Computed values

the reaction Si3H8* + I* → SiH3SiH2SiH2* + HI* on Si-terminated HfSi(210) (axes b < c < a) was studied in r²SCAN+rVV10//rev-vdW-DF2 (remark: not checked against measurements; an adsorbate has partly split), where its reaction energy (each species adsorbed separately) equals 1.10 eV. Within r²SCAN on r²SCAN+rVV10 geometries, γ-InSe (R3m) with Cl on 6.25% of the Se sites (1.1×10²¹ cm⁻³) (bulk layered crystal, periodic array of neutral dopants, site beside 3 In (in its layer's upper half, along z), at the undoped r2SCAN+rVV10 lattice, no spin-orbit coupling) (remark: the same calculation in HSE06 missed its lab check) is found to have a rise of the absorption edge (undoped host with as many electrons in rigid bands) of 0.989 eV, an optical effective mass (undoped host with as many electrons in rigid bands) of 0.403 m_e and a unscreened plasma energy (undoped host with as many electrons in rigid bands) of 1.90 eV. the reaction Sc(CH3C(O)CHC(CH2)O)* → Sc* + CH3C(O)CHC(CH2)O* on Sc/Si-terminated ScSi(010) (axes c < a < b) was studied in optB88-vdW//rev-vdW-DF2 (remark: this method puts whole depositions too far uphill), where its reaction energy (each species adsorbed separately) equals 1.55 eV. H absorbed interstitially below the ferromagnetic Ni(111) surface (H coverage 14.7 atoms/nm² (7 per cell), most weakly bound atom at its most stable subsurface site within 2.15 Å of the surface, the rest staying adsorbed) was studied in rev-vdW-DF2 (remark: this method missed its lab check on pure metals), where its energy relative to H on the surface equals 0.52 eV. Ca on Ga's site with added H near the interface of Al2O3 on GaN(0001) (distance from interface 1 3.3 Å, within GaN, (0001) Ga-face in contact with Al<sub>2</sub>O<sub>3</sub>) was studied in DFT-HSE06 (remark: one site in one model; not checked against measurements), where its binding energy (positive if bound) relative to a free H atom (charge +1 before and after) equals 3.27 eV and its binding energy (positive if bound) relative to a free H atom (Fermi level at the VBM of GaN) equals 3.81 eV. Within r²SCAN with HSE06 band edges, Ir on Bi's site in ferroelectric SrBi2Ta2O9 (remark: spin-orbit coupling matters here, and is left out; less sure for a partly filled d or f shell; a charge may not be stable; the host's gap is unsure) is found to have a transition level above valence band (-1/-2) of 3.30 eV and a transition level below conduction band (-1/-2) of 0.47 eV. N on O's site with added H near the interface of amorphous SiO2 on amorphous InGaZnO4 (1.1 Å into the amorphous InGaZnO4 from interface 2) was studied in DFT-HSE06 (remark: one site in one model; shallow levels aren't counted; the passivant doesn't stay bonded at the defect; includes a wider rearrangement of the stack; a more oxidized form may be more stable; a charge that is stable in HSE06 wasn't tried in r2SCAN), where its stable charge with the Fermi level at the VBM of amorphous InGaZnO4 equals 6 e and its stable charge with the Fermi level at the CBM of amorphous InGaZnO4 equals 0.00 e. gaseous TeCl(OSiMe3)⁻ (doublet, anion of: chloro(trimethylsiloxo)tellurium) was studied in ωB97X-D3(BJ), where its Te-Cl distance equals 2.637 Å, its Te-O distance equals 2.103 Å and its Cl-Te-O angle equals 177 degrees. An O atom (bonded to 2 Ga and 1 Zn; 3.35 Å from the defect) at an O vacancy (charge +2; the missing O was bonded to 2 Ga and 1 Zn; nearest metals Zn at 1.9 Å, Ga at 2.5 Å, Ga at 2.8 Å, Ga at 2.8 Å and Ga at 3.2 Å) in amorphous Ga-Zn oxide (Ga:Zn = 2:1) was studied in DFT-r2SCAN (remark: not checked against measurements; a learned potential made the glass; without the cell's charged background, about 0.2 eV higher per unit of positive charge; with the core hole its sign may differ), where its initial-state O 1s binding-energy shift (relative to its element's mean in the defect-free film) equals 0.30 eV and its initial-state O 1s binding-energy shift (relative to the same atom without the defect) equals 0.04 eV. the reaction Co(Me-amd)2(g) + 2 Al(CH3)3(g) → Co(s) + 2 Al(Me-amd)(CH3)2(g) + C2H6(g) (Me-amd: N,N'-dimethylacetamidinate) was studied in RPBE//rev-vdW-DF2 (remark: this method missed its lab check, putting depositions too far uphill), where its electronic reaction energy equals -4.36 eV, its reaction free energy with each gas at 1 bar (200 °C) equals -3.82 eV, its reaction free energy with each gas at 1 bar (300 °C) equals -3.74 eV and its reaction free energy with each gas at 1 bar (400 °C) equals -3.65 eV. Fe on Ga's site next to P on N's site in wurtzite GaN (P63mc) (charge +1, spin 2, about C3v symmetry, nucleus: Ga with 4 N at 1.94 to 1.99 Å, 4.76 Å from the atom with the most spin) was studied in PBEsol on HSE06 geometries (remark: may be spin-contaminated; the isotropic part lacks core polarization), where its isotropic ⁶⁹Ga hyperfine coupling a equals 0.75 MHz and its axial ⁶⁹Ga hyperfine coupling b (A∥ = a + 2b) equals 0.30 MHz. an O vacancy with added H near the interface of HfO2 on GaN(0001) (0.8 Å into the amorphous HfO2 from interface 1, the Ga face, (0001), of GaN against HfO2) was studied in DFT-r2SCAN (remark: one site in one model; shallow levels aren't counted; the passivant doesn't stay bonded at the defect; includes a wider rearrangement of the stack), where its stable charge with the Fermi level at the VBM of GaN equals 3 e and its stable charge with the Fermi level at the CBM of GaN equals 1 e.